First-principles data

With r²SCAN, we obtain for the (101̄4) facet of rhombohedral CdSc₈Hf₃Zr₄N₁₆ (R3m) a surface energy γ of 1.44 J/m2.
Calculations on the (211) facet of tetragonal Na₄Au₂O (I4/mmm) with r²SCAN yield a surface energy γ of 0.42 J/m2.
With r²SCAN, we obtain for the (001) facet of monoclinic Ir₂GeSiP₂ (Pm) (remark: may be polar) a surface energy γ of 1.71 J/m2.
With r2SCAN+rVV10, we obtain for the (101̄3) facet of hexagonal CaPo (P6₃/mmc) a surface energy γ of 0.64 J/m2.
Calculations on the (011̄2) facet of trigonal In₂Ge₃SiS₂ (P3m1) with r2SCAN+rVV10 (remark: may be polar) yield a surface energy γ of 0.96 J/m2.
Calculations on the (101̄4) facet of rhombohedral CaHf(BO₃)₂ (R3̄) with r²SCAN yield a surface energy γ of 0.98 J/m2.
Calculations on the (101) facet of monoclinic Bi₂MnTiO₆ (P2₁) with r2SCAN+U yield a surface energy γ of 0.86 J/m2.
Calculations on the (415̄0) facet of rhombohedral S (R3̄) with r2SCAN+rVV10 yield a surface energy γ of 0.19 J/m2.